According to MS-PBEl, the (110) surface of YAg2In [Fm-3m] (9.7 Å film) (remark: doubtful: it includes the strain energy of another functional's geometry) has an E_surf of 1.0 J/m^2. At the GGA-PBEsol level, the tetragonal Nb6WPt (100) surface [#139] (11.4 Å thick layer) shows an E_surf of 2.5 J/m^2. According to revTPSS, the monoclinic IrSiTe (100) surface [#14] (17.3 Å thick layer) (remark: doubtful: it includes the strain energy of another functional's geometry) has an E_surf of 0.9 J/m^2. According to GGA-PBEsol, the trigonal Sr6Pt2Pd (10-11) surface [#162] (14.1 Å thick layer) has an E_surf of 0.6 J/m^2. At the r2SCAN meta-GGA level, the hexagonal CdO (10-10) surface [#176] (19.7 Å thick layer) shows an E_surf of 0.9 J/m^2. When CdO (Fm-3m) is measured, the mean surface energy is 0.5 J/m² (rough surface enthalpy from heat of dissolution of powder, heat of solution calorimetry). According to HISS, the monoclinic Nb2Ti3C5 (100) surface [#12] (17.8 Å thick layer) (remark: doubtful: it includes the strain energy of another functional's geometry) has an E_surf of 4.2 J/m^2. According to GGA-PBEsol, the monoclinic MnFe4PtNi2 (010) surface [#8] (5.4 Å thick layer) has an E_surf of 2.4 J/m^2. At the DFT-LDA level, the (100) surface of Ba2IrO3 [Immm] (7.7 Å film) (remark: doubtful: it includes the strain energy of another functional's geometry) shows an E_surf of 1.5 J/m^2.